{"compound": "hexagonal RuCoNi2 intermetallic", "space_group": "P-6m2, hexagonal", "method": "PET-OMat-S (machine-learned potential)", "V/N [A^3/atom]": 11.8}